Q: What does r²SCAN+rVV10//rev-vdW-DF2 give for the reaction MoOCl4(g) + 2 H2(g) → Mo(s) + 1/2 O2(g) + 4 HCl(g) (remark: this method missed its lab check, putting depositions too far uphill)?
A: The electronic reaction energy is 3.17 eV, the reaction free energy with each gas at 1 bar (200 °C) is 2.09 eV, the reaction free energy with each gas at 1 bar (300 °C) is 1.86 eV and the reaction free energy with each gas at 1 bar (400 °C) is 1.64 eV.

Q: What does DFT (r2SCAN) give for an In atom (neighbours O at 2.09, 2.10, 2.16, 2.17, 2.37 and 2.41 Å; nearest metal Ga at 3.14 Å; 2.84 Å from the defect) at interstitial H (charge +1; as a hydroxyl; nearest metals Ga at 2.7 Å, In at 2.8 Å, In at 2.8 Å, In at 2.8 Å and Zn at 2.9 Å) in a-InGaZnO (In:Ga:Zn = 3:1:2) (remark: not checked against measurements; a learned potential made the glass; includes a lasting rearrangement of the glass; without the cell's charged background, about 0.2 eV higher per unit of positive charge; with the core hole its sign may differ)?
A: The initial-state In 1s binding-energy shift (relative to its element's mean in the defect-free film) is 0.19 eV and the initial-state In 1s binding-energy shift (relative to the same atom without the defect) is -0.22 eV.

Q: What does r²SCAN-D4//ωB97X-D3(BJ) give for gaseous Co(allyl)(CO) (name: (allyl)(carbonyl)cobalt) (remark: the singlet is spin-contaminated, so the true gap is probably about twice this)?
A: The electronic energy of the singlet relative to the triplet is 0.35 eV.

Q: What does binary-encounter-Bethe (BEB) theory on Hartree-Fock orbitals with an ωB97M-V threshold give for gaseous Ru(C4H6) (name: (butadiene)ruthenium) (remark: not checked against measurements; Hartree-Fock's electronic state may differ from DFT's)?
A: The peak total electron-impact ionization cross section is 17.5 Å² and the electron energy at the peak of the ionization cross section is 70 eV.

Task: estimate the optB88-vdW//rev-vdW-DF2 result for the reaction Ti(N(CH3)2)(Cp)* → Ti(N(CH3)2)* + (Cp)* on Si-terminated TiSi(210) (axes b < c < a) (remark: this method puts whole depositions too far uphill).
Answer: reaction energy (each species adsorbed separately) 1.38 eV

Q: What does PBE0-D3(BJ)//ωB97X-D3(BJ) give for electron-impact dissociative attachment of GeBr3 gas forming GeBr2 and Br⁻ (remark: not checked against measurements)?
A: The thermochemical threshold energy at 0 K is -1.65 eV.

Q: What does ωB97X-D3(BJ) give for the gas-phase reaction CH3CH2SH + cyclo[OSiH2OSiH2OSiH2OSiH2] → CH3CH2SSiH2OSiH2OSiH2OSiH2OH (second reactant: a molecular model of a siloxane ring of four Si; surface modeled: silica)?
A: The H-S distance (reacting bond in the first reactant) is 1.34 Å, the H-S Mayer bond order (reacting bond in the first reactant) is 0.97, the Si-O distance (reacting bond in the second reactant) is 1.63 Å, the Si-O Mayer bond order (reacting bond in the second reactant) is 1.12 and the Hirshfeld charge on the Si at the reaction site in the second reactant is 0.5 e.

Q: What does HSE06-D3(BJ)//r²SCAN+rVV10 give for the etch step *NH2 + *NH → *N + NH3(g) (NH3 forming from NH2 and a neighbouring NH; once the site has reacted with 3 HF) on bare beta-Si3N4(0001) (1.50 nm² cell) (remark: not checked against measurements; the initial surface may have a lower form; the surface is metastable, as it has a lower form)?
A: The reaction energy (to the separated products) is 2.23 eV and the reaction energy (to the adsorbed products, before desorption) is -0.31 eV.

Q: What does DFT (r2SCAN) give for monoclinic (P21/c) HfO2 with Gd on 6.25% of the cation sites and compensating vacancies on 1.56% of the O sites (clamped to the polar phase's (001) plane at -3% biaxial strain, in its own lowest orientation, one quasi-random Hf30Gd2O63 cell) (remark: not checked against measurements)?
A: The shortest edge of the pseudocubic cell is 4.898 Å, the middle edge of the pseudocubic cell is 5.109 Å and the longest edge of the pseudocubic cell is 5.454 Å.

Task: estimate the DFT (r2SCAN) result for interstitial H in amorphous In-Ga-Zn oxide (In:Ga:Zn = 1:1:4) (charge +1, as a hydroxyl whose O is bonded to Zn at 1.95 Å, Zn at 1.96 Å, with the next O 2.54 Å from H) (remark: a learned potential made the glass; this method's wavenumbers just missed their lab check).
Answer: harmonic O-H stretch wavenumber 3702 cm-1, O-H bond length 0.968 Å and Bader charge of H 0.58 e

Task: estimate the LAK on r²SCAN geometries result for an O vacancy holding one H (charge 0; as H on metal; the missing O was bonded to 2 Ga and 1 Zn; nearest metals Zn at 1.8 Å, Ga at 1.8 Å, Ga at 2.4 Å, Ga at 3.0 Å and Ga at 3.3 Å) in amorphous oxide of Ga and Zn in the atomic ratio 2:1 (remark: not checked against measurements; a learned potential made the glass; this form is never the stable one in HSE06).
Answer: standard deviation of the whole ESR pattern from In, Ga and H hyperfine splittings 70.5 mT, standard deviation of the whole ESR pattern from In, Ga and H hyperfine splittings (without the nucleus that adds most) 2.7 mT and participation ratio of the spin (as a share of a cell of about 170 atoms) 0.041

Task: estimate the transition-state theory on HSE06-D3(BJ)//r²SCAN+rVV10 with a CCSD(T) cluster correction result for the reaction O-H* + AlHMe2 → O-AlMe2* + H2 (first ligand exchange) on α-cristobalite SiO2(101) surface with 4.9 single silanol groups/nm² (1.63 nm² cell) (remark: r2SCAN+rVV10 missed its lab check on barriers).
Answer: log10 of the rate of crossing the barrier in s⁻¹ (from the gas at 1 Torr, per free site, 300 °C) 4.8, log10 of the rate of crossing the barrier in s⁻¹ (from the gas at 1 Torr, per free site, 400 °C) 4.0, log10 of the rate constant of crossing the barrier in s⁻¹ (from the adsorbed state, 100 °C) 3.6, log10 of the rate constant of crossing the barrier in s⁻¹ (from the adsorbed state, 200 °C) 5.5, log10 of the rate constant of crossing the barrier in s⁻¹ (from the adsorbed state, 300 °C) 6.8 and log10 of the rate constant of crossing the barrier in s⁻¹ (from the adsorbed state, 400 °C) 7.7

Task: estimate the DFT (r2SCAN) result for an additional ruthenium atom in the amorphous HfAl2O5 matrix (charge +1, mean over cells' lowest sites) (remark: a learned potential made the glass).
Answer: Bader charge of Ru 0.62 e and net spin moment 1 μB

Q: What does B3LYP-D4/C-PCM give for the seventh transition state in the aqueous oxidation of the Si-Sn bond of SiF3-SnH3 (a cluster model of SiGeSn) by HO2⁻ (3 further explicit waters, etchant at 1 mol/L, multistep oxidation; at this point: Si-O breaks)?
A: The Si-Sn distance (bond to the leaving group) is 2.623 Å and the magnitude of the imaginary frequency is 54 cm-1.

Q: What does ωB97M-V//ωB97X-D3(BJ) give for the dissociation of CF2ICF2I into CF2ICF2 and I in the gas phase (parent molecule: tetrafluoro-1,2-diiodoethane) (remark: not checked against measurements)?
A: The bond dissociation energy at 0 K is 2.12 eV.

Q: What does rev-vdW-DF2 give for Al(hfac)(CH3)2 adsorbed on Rh(211) (hfac: hexafluoroacetylacetonate) (remark: some starts fell apart, so it may be short-lived)?
A: The Al-O bond length within the adsorbate is 1.83 Å and the longest C-F bond length within the adsorbate is 1.37 Å.

Task: estimate the DFT (r2SCAN) result for the asymmetric 33.6° grain boundary (-2 -13 5)/(-3 -3 2) (Σ33) in L12 Al3Sc (remark: a lower structure may exist).
Answer: radius of the largest interstitial hole, to the nearest nucleus 2.37 Å

Task: estimate the DD-r²SCAN result for P on N's site next to interstitial F in wurtzite GaN (space group P63mc) (in its lowest form at each charge) (remark: not checked against measurements).
Answer: relaxation volume (charge +3, Fermi level at the valence band top) 25.7 Å³, relaxation volume (charge +3, Fermi level at the conduction band bottom) 43.8 Å³, slope of the formation energy with tensile biaxial strain in the (001) plane (charge +3, Fermi level at the valence band top) -686 meV/%, slope of the formation energy with tensile strain under uniaxial stress along [100] (charge +3, Fermi level at the valence band top, minimum over orientations) -306 meV/% and slope of the formation energy with tensile strain under uniaxial stress along [100] (charge +3, Fermi level at the valence band top, maximum over orientations) -191 meV/%

Q: What does r²SCAN-D4//ωB97X-D3(BJ) give for the gas-phase reaction SiCl(CH3)3 + HI → SiI(CH3)3 + HCl?
A: The reaction enthalpy at 298 K is 17.5 kJ/mol.

Q: What does DD-RSH-CAM give for a boron dopant on a zirconium site in HZO (space group P-1) (an ordered alloy) (remark: this method missed its lab check on levels)?
A: The emission width at 300 K (electron capture at charge 0) is 0.79 eV.

Task: estimate the TASK result for oxygen vacancy with incorporated sulfur near the interface between amorphous Al2O3 and the amorphous InGaZn4O7 beneath it (0.2 Å into the amorphous Al2O3 from interface 1) (remark: one site in one model; a metastable level in HSE06; the glass itself may hold the carrier; the same calculation in HSE06 missed its lab check).
Answer: transition level above valence band of amorphous InGaZn4O7 (+2/+1) 0.97 eV

Q: What does DFT (r2SCAN) give for an O atom (bonded to 3 Ga; to 3 Ga and 1 Zn without the defect; 3.82 Å from the defect) at an O vacancy holding one H (charge -1; as H on metal; the missing O was bonded to 2 In and 1 Ga; nearest metals Ga at 1.9 Å, In at 2.0 Å, In at 2.2 Å, Zn at 3.3 Å and Zn at 3.4 Å) in low-density a-InGaZnO4 (ρ = 4.75 g/cm³) (remark: not checked against measurements; a learned potential made the glass; the structure isn't a minimum in HSE06; metals trap two of the electrons, and in HSE06 such forms are almost never as stable as charge +1; without the cell's charged background, about 0.2 eV higher per unit of positive charge; with the core hole its sign may differ)?
A: The initial-state O 1s binding-energy shift (relative to its element's mean in the defect-free film) is 0.43 eV and the initial-state O 1s binding-energy shift (relative to the same atom without the defect) is -0.82 eV.

Task: estimate the DFT (r2SCAN) result for clean LaSi2(100) surface (ThSi2-type structure) (primitive surface cell) (remark: not checked against measurements; a lower electronic state was found but not used).
Answer: fraction of electrons reflected into another band 0.34

Q: What does DFT (r2SCAN) give for tungsten (space group Im-3m) (in tension along [211], other stresses relaxed)?
A: The true tensile stress (at 1% tensile strain) is 4.09 GPa, the true tensile stress (at 2.5% tensile strain) is 9.51 GPa, the true tensile stress (at 5% tensile strain) is 17.0 GPa, the true tensile stress (at 7.5% tensile strain) is 23.0 GPa, the true tensile stress (at 10% tensile strain) is 26.9 GPa and the true tensile stress (at 12.5% tensile strain) is 29.8 GPa.